DFT results

the reaction BHF2* → BF2* + H* on Rh(111) by harmonic transition-state theory on rev-vdW-DF2 (remark: this method missed its lab check on barriers; no saddle, as the path falls straight to the products; a reactant or product has no intact minimum) → common logarithm of the rate constant of the back reaction in s⁻¹ per site, at 300 °C and unit coverages 4.4
reaction Ni(tmeda)(CH3)Cl* + H* → Ni(tmeda)Cl* + CH4* on Al-terminated NiAl(100), tmeda: tetramethylethylenediamine by harmonic transition-state theory on optB88-vdW//rev-vdW-DF2 (remark: the same calculation in rev-vdW-DF2 missed its lab check on barriers) → common logarithm of the rate constant of the back reaction in s⁻¹ per site, at 300 °C and unit coverages -4.5
Si3H8* ⟶ SiH3SiH2* + SiH3* on Ni/Si-terminated NiSi(111) with a CO areal density of 8.6 per nm², surface cell area 1.16 nm² by harmonic transition-state theory on rev-vdW-DF2 (remark: this method missed its lab check on clean surfaces' barriers; the surface itself rearranges; the layer rearranges into a higher form than its reference, and a lower one may exist; the barrier may be too high, as the path starts above the reactants' lowest state) → common logarithm of the rate constant of the back reaction in s⁻¹ per site, at 300 °C and unit coverages -14.8
reaction Ru(EtCp)(dmpd)* → Ru(CH3C(CH)CHC(CH2)CH3)(EtCp)* + H* on Ru(10-15), dmpd: 2,4-dimethylpentadienyl by harmonic transition-state theory on RPBE//rev-vdW-DF2 (remark: an adsorbate's ring lies on the surface, and has nearly left its metal) → common logarithm of the rate constant of the back reaction in s⁻¹ per site, at 300 °C and unit coverages 0.1
the reaction SiHCl3* → SiHCl2* + Cl* on Si-terminated NbSi2(10-12) precovered with 5.2 I per nm², 1.53 nm² cell by harmonic transition-state theory on r2SCAN+rVV10//rev-vdW-DF2 (remark: the same calculation in rev-vdW-DF2 missed its lab check on clean surfaces' barriers) → common logarithm of the rate constant of the back reaction in s⁻¹ per site, at 300 °C and unit coverages -7.1, base-10 logarithm of the reaction probability per incident gas molecule at 300 °C, if not blocked by the layer -14.7
loss of adsorbed cyclo[CCH2CH2CHCHCH2CH2CH] from adsorbed Ir(cyclo[CCH2CH2CHCHCH2CH2CH])(EtCp), leaving adsorbed Ir(EtCp), on Ir(100) by harmonic transition-state theory on rev-vdW-DF2 (remark: this method missed its lab check on barriers; the saddle has no imaginary mode on a rigid slab; the barrier may be too low, as DFT didn't follow the whole path) → common logarithm of the rate constant of the back reaction in s⁻¹ per site, at 300 °C and unit coverages 0.8
surface reaction MoO2I2(ads) + Al(ads) → MoO2I(ads) + AlI(ads) on Mo(111) by harmonic transition-state theory on optB88-vdW//rev-vdW-DF2 (remark: the same calculation in rev-vdW-DF2 missed its lab check on barriers; a pose with a barely broken bond is lower; the barrier may be far too high, as the path may not begin at the reactant's lowest pose) → common logarithm of the rate constant of the back reaction in s⁻¹ per site, at 300 °C and unit coverages 7.9
reaction SiH2Cl2* → SiHCl2* + H* on Si-terminated CoSi2(111) precovered with 2.7 Me-amd per nm², 1.49 nm² cell, Me-amd: N,N'-dimethylacetamidinate by harmonic transition-state theory on optB88-vdW//rev-vdW-DF2 (remark: the same calculation in rev-vdW-DF2 missed its lab check on clean surfaces' barriers; the layer rearranges into a lower form than its reference; the layer has a lower arrangement that the search missed) → common logarithm of the rate constant of the back reaction in s⁻¹ per site, at 300 °C and unit coverages 6.6
SiH2I2(ads) → SiHI2(ads) + H(ads) over Cl-precovered (7.2 per nm²) Ru/Si-terminated RuSi(110) of the CsCl type, surface cell area 0.97 nm² by harmonic transition-state theory on optB88-vdW//rev-vdW-DF2 (remark: the same calculation in rev-vdW-DF2 missed its lab check on clean surfaces' barriers; the layer rearranges into a higher form than its reference, and a lower one may exist; the surface itself rearranges) → common logarithm of the rate constant of the back reaction in s⁻¹ per site, at 300 °C and unit coverages 5.7
reaction CuI* → Cu* + I* on Al-terminated θ-CuAl2(001) precovered with 6.8 I per nm², surface cell area 1.46 nm² by harmonic transition-state theory on r2SCAN+rVV10//rev-vdW-DF2 (remark: the same calculation in rev-vdW-DF2 missed its lab check on clean surfaces' barriers; the surface itself rearranges; an adsorbed atom has sunk below the surface; an adsorbed state may be short-lived; the saddle has no imaginary mode on a rigid slab; the saddle is mainly another motion than the bond's breaking; may be too fast, as any rise to the separated fragments isn't counted; a reactant or product has no intact minimum) → common logarithm of the rate constant of the back reaction in s⁻¹ per site, at 300 °C and unit coverages 9.7
Ta(NH2)I5* → Ta(NH)I5* + H* on the N-terminated ε-TaN(10-11) surface by harmonic transition-state theory on RPBE//rev-vdW-DF2 (remark: a pose with a barely broken bond is lower; only an estimate, as no saddle converged) → common logarithm of the rate constant of the back reaction in s⁻¹ per site, at 300 °C and unit coverages 8.3
SiH2I2(ads) → SiH2I(ads) + I(ads) on MoSi2(112) (tetragonal, Si termination, Mo precoverage 19.4 nm⁻²), surface cell area 1.24 nm² by harmonic transition-state theory on rev-vdW-DF2 (remark: this method missed its lab check on clean surfaces' barriers; the surface itself rearranges; the layer rearranges into a lower form than its reference; an adsorbed state may be short-lived; the path may rise further; only an estimate, as no saddle converged; may be too fast, as any rise to the separated fragments isn't counted; a reactant or product has no intact minimum; further bonds break past the saddle) → common logarithm of the rate constant of the back reaction in s⁻¹ per site, at 300 °C and unit coverages -21.6
the reaction PtF6* + Si(CH3)3* → PtF5* + SiF(CH3)3* on Pt(111) by harmonic transition-state theory on optB88-vdW//rev-vdW-DF2 (remark: the same calculation in rev-vdW-DF2 missed its lab check on barriers; the saddle is only one stage's, and another may be higher; DFT didn't follow the whole path) → common logarithm of the rate constant of the back reaction in s⁻¹ per site, at 300 °C and unit coverages -5.5